crystal & symmetry & case & theory & remark & result \\
\hline
InAsS & P2$_{1}$/m & +2.4% uniaxial deformation along [100], cell otherwise fixed & r2SCAN+SOC & - & strain energy per atom 0.348 meV atom⁻¹; uniaxial stress (tension positive) 0.403 GPa \\
rock-salt yttrium(III) nitride & Fm$\bar{3}$m & biaxially strained by +1.5% in the (001) plane, cell otherwise fixed & r2SCAN & - & strain energy per atom 8.252 meV atom⁻¹; mean in-plane stress (negative in compression) 5.750 GPa \\
hcp gold & P6$_{3}$/mmc & -0.5% uniaxial strain parallel to [11$\bar{2}$0] & PBEsol & doubtful: the k-mesh, or the interpolation on it, may be too coarse & strain energy per atom 0.184 meV atom⁻¹; uniaxial stress (tension positive) -0.758 GPa \\
Y2O2Se & P-3m1 & -3% uniaxial strain along [11-20], other dimensions held & r2SCAN & - & strain energy per atom 10.58 meV atom⁻¹; uniaxial stress (tension positive) -6.517 GPa \\
SrIn$_{2}$O$_{4}$ (strontium indium oxide) & Pnma & biaxially strained by -0.8% in the (001) plane & PET-MAD-S 1.6+D3(BJ) (machine-learned potential) & - & strain energy per atom 1.361 meV atom⁻¹; mean in-plane stress (negative in compression) -2.105 GPa \\
YSH & P$\bar{6}$m2 & biaxially strained by +1.6% in the (11$\bar{2}$0) plane, cell otherwise fixed & r2SCAN & - & strain energy per atom 5.364 meV atom⁻¹; mean in-plane stress (negative in compression) 3.591 GPa \\
3R-WS2 & R3m & -1.2% uniaxial strain along [1-100] & rev-vdW-DF2 & - & strain energy per atom 2.022 meV atom⁻¹; uniaxial stress (tension positive) -2.808 GPa \\
zinc-blende GaAs & F-43m & +0.75% shear strain between [110] and [001] & PET-OMat-S (machine-learned potential) & - & strain energy per atom 0.238 meV atom⁻¹; shear stress 0.395 GPa \\
Al4P3As & P-4m2 & +1.6% uniaxial strain along [100] & r2SCAN & - & strain energy per atom 2.174 meV atom⁻¹; uniaxial stress (tension positive) 2.061 GPa \\
Ag2In2SeS3 & C2 & +0.5% biaxial strain in the (001) plane & LDA & - & strain energy per atom 0.248 meV atom⁻¹; mean in-plane stress (negative in compression) 0.329 GPa \\
AlGa$_{2}$InAs$_{4}$ & Pmm2 & biaxially strained by +1.6% in the (001) plane, cell otherwise fixed & r2SCAN & - & strain energy per atom 5.802 meV atom⁻¹; mean in-plane stress (negative in compression) 2.324 GPa \\
Sn$_{3}$Ba$_{2}$O$_{8}$ & C2/m & biaxially strained by +0.75% in the (001) plane & PBEsol & - & strain energy per atom 0.699 meV atom⁻¹; mean in-plane stress (negative in compression) 0.922 GPa \\
orthorhombic perovskite lanthanum scandium oxide & - & biaxially strained by +0.8% in the (001) plane & r2SCAN & - & strain energy per atom 1.425 meV atom⁻¹; mean in-plane stress (negative in compression) 2.118 GPa \\
CsK3AuCl3 & Pm-3m & +1.5% biaxial strain in the (111) plane & LDA & - & strain energy per atom 0.784 meV atom⁻¹; mean in-plane stress (negative in compression) 0.280 GPa \\
KAcSe$_{2}$ & R$\bar{3}$m & biaxially strained by -1% in the (0001) plane & r2SCAN+D3(BJ) & - & strain energy per atom 1.573 meV atom⁻¹; mean in-plane stress (negative in compression) -0.750 GPa \\
delafossite AgInO2 & R-3m & +2.4% uniaxial strain along [1-100], other dimensions held & rMS-RPBEl & - & strain energy per atom 3.504 meV atom⁻¹; uniaxial stress (tension positive) 3.481 GPa \\
InCsBr$_{2}$ & R$\bar{3}$m & biaxially strained by +2.25% in the (0001) plane & PBEsol & - & strain energy per atom 1.629 meV atom⁻¹; mean in-plane stress (negative in compression) 0.286 GPa \\
Li3PTeSe3 & Cm & +1.5% biaxial strain in the (100) plane & r2SCAN & - & strain energy per atom 1.793 meV atom⁻¹; mean in-plane stress (negative in compression) 0.763 GPa \\
K2NiF4-type calcium orthosilicate & I4/mmm & biaxially strained by +3% in the (100) plane & rigid-ion Morse (force field) & - & strain energy per atom 13.34 meV atom⁻¹; mean in-plane stress (negative in compression) 6.295 GPa \\
AgF$_{2}$H & P6$_{3}$/mmc & +3% shear, axes [1$\bar{1}$00] and [0001] & r2SCAN & - & strain energy per atom 0.089 meV atom⁻¹; shear stress 0.069 GPa \\
wurtzite cadmium(II) selenide & - & biaxially strained by +1% in the (10$\bar{1}$0) plane, cell otherwise fixed & r2SCAN & - & strain energy per atom 2.030 meV atom⁻¹; mean in-plane stress (negative in compression) 1.099 GPa \\
Al$_{2}$AsSb & P3m1 & biaxially strained by -1% in the (0001) plane & r2SCAN & - & strain energy per atom 2.405 meV atom⁻¹; mean in-plane stress (negative in compression) -1.498 GPa \\
Sc3GaN4 & Cmmm & -0.5% biaxial strain in the (010) plane & SOGGA & - & strain energy per atom 0.744 meV atom⁻¹; mean in-plane stress (negative in compression) -2.097 GPa \\
Zn$_{2}$Cd$_{2}$S$_{3}$Te & R3m & biaxially strained by -3% in the (0001) plane, cell otherwise fixed & PBEsol & - & strain energy per atom 18.47 meV atom⁻¹; mean in-plane stress (negative in compression) -4.413 GPa \\